Within DD-PBE0 on HSE06 geometries, chlorine substituting for oxygen next to nitrogen substituting for oxygen in monoclinic zirconia [P2$_{1}$/c, no. 14] (charge -1, spin 1/2, on the O site with 4 Zr at a mean 2.21 Å and the O site with 3 Zr at a mean 2.09 Å, about C1 symmetry, nucleus: Zr with 7 O at 2.06 to 2.30 Å, 5.56 Å from the atom with the most spin) (remark: hardly checked against measurements for such a metal; much of the isotropic part may be the PAW potential's error; the isotropic part is numerically unsure by about 3 MHz; the orbital term is left out, and may be large; the isotropic part lacks core polarization) is found to have a ⁹¹Zr Fermi contact term A$_{iso}$ of -5.62 MHz.